Simulation summary

We ran DFT (PBE) on Ti5C2N3 [C2/m] and found that its lattice constant a is 10.05 Å, its lattice constant b is 3.026 Å, its lattice constant c is 7.415 Å, its density is 5.172 g/cm³, its mean distance to the nearest neighbour is 2.131 Å and its β of the conventional cell is 119.6 °.
We ran DFT (PBEsol) on Ge substituting for P (site 1 of 5) in Ga6P5As [P3m1] (1 in 15) and found that its lattice constant a is 3.881 Å, its lattice constant c is 18.98 Å, its mean distance from the doped site to its 4 nearest neighbours is 2.402 Å and its change in volume per atom is 0.686 %.
When the point defect In_Sn in SnPtSe₄ (tin platinum selenide) [P2/m, No. 10] (1 in 4) is calculated with r²SCAN+D3(BJ), the lattice constant a is 5.489 Å, the lattice constant b is 3.814 Å, the lattice constant c is 6.578 Å, the mean distance from the doped site to its 6 nearest neighbours is 2.729 Å and the change in volume per atom is -2.957 %.
We ran DFT (r2SCAN) on ScGaGeSiO7 [P1] and found that its lattice constant a is 4.804 Å, its lattice constant b is 5.181 Å and its lattice constant c is 5.306 Å.
We ran DFT (r2SCAN) on a substitutional vanadium impurity at the Ti site (site 1 of 3) in Ti₃Ta₃Al₂C₄ (titanium tantalum aluminum carbide) [P3m1, No. 156] (16.7% V) and found that its lattice constant a is 3.088 Å, its lattice constant c is 18.64 Å, its mean distance from the doped site to its 3 nearest neighbours is 2.036 Å and its change in volume per atom is -1.181 %.
When ordered In₀.₅Ga₀.₅P₀.₅As₀.₅ [R3m, No. 160] is calculated with DFT (PBE), the lattice constant a is 4.141 Å, the lattice constant c is 20.28 Å, the density is 4.805 g/cm³, the mean distance to the nearest neighbour is 2.460 Å and the shortest distance between two atoms is 2.382 Å.
When InGa2As2Bi [P3m1] is calculated with DFT (PBE), the lattice constant a is 4.285 Å, the lattice constant c is 10.88 Å, the density is 5.887 g/cm³, the mean distance to the nearest neighbour is 2.610 Å and the shortest distance between two atoms is 2.518 Å.
When the point defect Zn_In in a sheet of ordered In₀.₅Ga₀.₅Se (1 in 8) is calculated with DFT (r2SCAN), the lattice constant a is 3.896 Å, the lattice constant b is 10.39 Å, the height between the outermost atoms is 3.315 Å, the mean distance from the doped site to its 4 nearest neighbours is 2.494 Å and the change in area per atom is -1.438 %.
We ran DFT (r2SCAN) on the point defect Cd_In (site 4 of 4) in ordered InP₀.₇₅As₀.₂₅ [R3m, No. 160] (1 in 16) and found that its lattice constant a is 4.200 Å, its lattice constant c is 41.43 Å, its mean distance from the doped site to its 4 nearest neighbours is 2.563 Å and its change in volume per atom is -0.153 %.
We ran DFT (PBE) on the point defect Al_Mg (site 1 of 3) in Mg₆SnZnO₈ (magnesium tin zinc oxide) [C2/m, No. 12] (8.33% Al) and found that its lattice constant a is 10.88 Å, its lattice constant b is 6.173 Å, its lattice constant c is 5.450 Å, its mean distance from the doped site to its 6 nearest neighbours is 1.950 Å and its change in volume per atom is 0.912 %.
We ran DFT (LDA) on rocksalt HfC [Fm3̄m, No. 225] and found that its lattice constant a is 4.579 Å. Experimentally, it has a = 4.635 Å.
We ran DFT (PBEsol) on Ga substituting for Au in Au2CuSn3 [P63/mmc] (8.33% Ga) and found that its lattice constant a is 4.283 Å, its lattice constant c is 15.96 Å, its mean distance from the doped site to its 8 nearest neighbours is 2.808 Å and its change in volume per atom is 0.259 %.
When MgCdZnS₃ (magnesium cadmium zinc sulfide) [P3m1, No. 156] is calculated with DFT (PBEsol), the lattice constant a is 3.960 Å and the lattice constant c is 9.789 Å.
We ran rev-vdW-DF2 on Mo2Te3S [Cm] and found that its lattice constant a is 28.35 Å, its lattice constant b is 3.439 Å, its lattice constant c is 5.940 Å, its density is 7.100 g/cm³, its mean distance to the nearest neighbour is 2.572 Å and its β of the conventional cell is 101.4 °.
We ran DFT (r2SCAN) on Hf₂ZrC₃ (hafnium zirconium carbide) [P3̄m1, No. 164] and found that its lattice constant a is 3.295 Å and its lattice constant c is 8.075 Å.
When SrPd₂AsP [I4mm, No. 107] is calculated with DFT (r2SCAN), the lattice constant a is 4.313 Å and the lattice constant c is 10.09 Å.
When the point defect N_O (next to 1 Si) in ordered HfGe₀.₅Si₀.₅O₄ [I4̄m2, No. 119] (12.5% N) is calculated with DFT (PBEsol), the lattice constant a is 6.671 Å, the lattice constant c is 6.144 Å, the mean distance from the doped site to its nearest neighbour is 1.729 Å and the change in volume per atom is 1.791 %.
When the point defect Zr_Ta (site 1 of 2) in Ta₄NbVC₄ (tantalum niobium vanadium carbide) [C2/m, No. 12] (25% Zr) is calculated with DFT (r2SCAN), the lattice constant a is 14.97 Å, the lattice constant b is 3.153 Å, the lattice constant c is 5.464 Å, the mean distance from the doped site to its 3 nearest neighbours is 2.260 Å and the change in volume per atom is 3.216 %.
We ran DFT (PBEsol) on Au6Ag [C2/m] and found that its lattice constant a is 9.139 Å, its lattice constant b is 4.078 Å, its lattice constant c is 6.427 Å, its density is 18.07 g/cm³, its mean distance to the nearest neighbour is 2.864 Å and its β of the conventional cell is 98.28 °.
When HfSeS [P3m1] is calculated with r²SCAN+D3(BJ), the lattice constant a is 3.687 Å and the lattice constant c is 12.19 Å.
We ran DFT (PBE) on the point defect Zr_In (site 2 of 2) in InGaAlN₃ (indium gallium aluminum nitride) [Cm, No. 8] (1 in 6) and found that its lattice constant a is 12.27 Å, its lattice constant b is 3.297 Å, its lattice constant c is 7.888 Å, its mean distance from the doped site to its 4 nearest neighbours is 2.069 Å and its change in volume per atom is 0.793 %.
When ordered InP₀.₂₅As₀.₇₅ [Pmm2, No. 25] (under +3.6% of biaxial strain in the (001) plane) is calculated with DFT (PBE), the lattice constant a is 4.492 Å, the lattice constant b is 8.998 Å and the lattice constant c is 5.879 Å.
We ran DFT (PBE) on ZrWN₂ (zirconium tungsten nitride) [P6̄m2, No. 187] and found that its lattice constant a is 3.673 Å, its lattice constant c is 4.424 Å, its density is 9.740 g/cm³, its mean distance to the nearest neighbour is 2.120 Å and its shortest distance between two atoms is 2.120 Å.
We ran DFT (r2SCAN) on I substituting for Te in RuTe2 [Pa-3] (1 in 16) and found that its lattice constant a is 6.446 Å, its mean distance from the doped site to its 4 nearest neighbours is 2.777 Å and its change in volume per atom is 0.297 %.
We ran DFT (PBEsol) on TaMoN₂ (tantalum molybdenum nitride) [P3̄m1, No. 164] and found that its lattice constant a is 2.866 Å and its lattice constant c is 5.743 Å.
We ran DFT (PBEsol) on KRb₂Au₃Sb₂ (potassium rubidium gold antimonide) [R3̄m, No. 166] and found that its lattice constant a is 6.336 Å and its lattice constant c is 21.76 Å.
When Hf substituting for Ta (3-fold site) in TaNbN2 [P-6] (1 in 9) is calculated with DFT (PBE), the lattice constant a is 5.241 Å, the lattice constant c is 5.851 Å, the mean distance from the doped site to its 3 nearest neighbours is 2.090 Å and the change in volume per atom is 0.366 %.
When the point defect Li_Na (site 3 of 3) in Na₃BiO₄ (sodium bismuth oxide) [P2/c, No. 13] (1 in 12) is calculated with DFT (r2SCAN), the lattice constant a is 5.796 Å, the lattice constant b is 6.648 Å, the lattice constant c is 5.645 Å, the mean distance from the doped site to its 6 nearest neighbours is 2.349 Å and the change in volume per atom is -1.571 %.
When the point defect Zr_Al in ordered Al₀.₅Ga₁.₅O₃ [R3, No. 146] (1 in 4) is calculated with DFT (PBEsol), the lattice constant a is 5.019 Å, the lattice constant c is 13.53 Å, the mean distance from the doped site to its 6 nearest neighbours is 2.081 Å and the change in volume per atom is 4.565 %.
When NiO (nickel oxide) [Fm3̄m, No. 225] is calculated with DFT (PBEsol) (remark: not the ground state), the lattice constant a is 4.112 Å, the density is 7.133 g/cm³, the mean distance to the nearest neighbour is 2.056 Å and the shortest distance between two atoms is 2.056 Å. Experiment gives it a = 4.19 Å (cF8) and a density of 6.72 g/cm³ (fcc).
We ran DFT (PBE) on MgCdZn2O4 [P3m1] and found that its lattice constant a is 3.359 Å and its lattice constant c is 21.98 Å.
We ran DFT (r2SCAN) on TiMo3C2N2 [P-3m1] and found that its lattice constant a is 2.901 Å and its lattice constant c is 11.22 Å.